First-principles data

OsV5Si2 (#115); r2SCAN; density: 8.164 g/cm3; mean nearest-neighbour distance: 2.395 Å; a: 4.635 Å; c-axis lattice parameter: 4.743 Å; average distance from the Os site to its 14 nearest neighbors: 2.718 Å
Pt2Hf2VS10 (#164); r2SCAN+D3(BJ); density: 6.227 g/cm3; mean nearest-neighbour distance: 2.443 Å; a: 3.533 Å; c-axis lattice parameter: 27.60 Å; average distance from the Hf site to its 6 nearest neighbors: 2.515 Å